DFT results

formula, space group, system, functional, remark, result
ordered PbSn2Se2.5Te0.5, No. 156, "substitutional In on the Sn site (site 2 of 4), 1 in 12", r²SCAN, -, lattice parameter a 4.330 Å; length of lattice vector c 21.23 Å; mean distance between the dopant and its 6 nearest neighbours 3.018 Å; lattice volume change on a per-atom basis -1.784 %
Rh2AgSn4, No. 166, "(10-11) slab, 3.6 Å film", r2SCAN+D3(BJ), -, density of states within about 0.2 eV of the Fermi energy 0.690 states/eV per atom
MgTi5Ni6, C2/m, "Sc substituting for Ti (site 2 of 3), 1 in 10", r²SCAN, -, substitution energy E_sub -0.08 eV
Mn2CoNi3Au2N, Fmm2, -, SevenNet-l3i5 (machine-learned potential), doubtful: it relaxed to a cell whose proportions differ from the given one's by over 8%, GH 25.11 GPa; polycrystalline Young's modulus (Hill) 70.73 GPa; largest normal-mode wavenumber at the simulation cell's Brillouin-zone center 635.0 cm-1; alloy formation enthalpy from the I4/mmm parent compounds Mn2Ni4Au2N and Mn2Co4Au2N -0.514 meV per atom; VRH Poisson's ratio 0.408; vL (polycrystal) 3.827 km s⁻¹
PtAuMgAg, No. 10, -, WC, -, calculated VBM–CBM gap 0.00 eV
HfTiCu, No. 129, "(100) slab, 7.6 Å film", r²SCAN, -, mean distance to the closest neighbouring atom 2.669 Å; z_max − z_min of the slab's atomic positions 6.065 Å; shortest interatomic distance d_min 2.560 Å
Mn3Sn, No. 194, "(0001) slab, 4.2 Å film", LDA, -, density of states within about 0.2 eV of the Fermi energy 1.624 states/eV per atom; spin polarisation of the electronic states near the Fermi level 1.24 %; highest spin magnetic moment among all atomic sites 2.338 μ_B
InGa5As3Sb3, Pm, "Cd substituting for Ga (site 5 of 5), 1 in 10", rev-vdW-DF2, -, calculated gap between the highest occupied and lowest unoccupied levels 0.000 eV
BaCdBiF, No. 129, "(100) slab, 4.6 Å film", HISS+SOC, -, calculated direct band gap 0.775 eV
InGa2Al3P6, No. 5, -, PET-OMAD-S (machine-learned potential), -, wavenumber of the lowest-lying optical phonon at the Brillouin zone centre (negative if imaginary) 76.62 cm-1
Ag2CuAl, No. 99, -, GGA-PBEsol, -, volume per atom 14.8 Å³ per atom
ordered LaP0.2As0.8, No. 71, "(010) slab, 6.1 Å film", GGA-PBEsol, -, E_surf 0.65 J/m²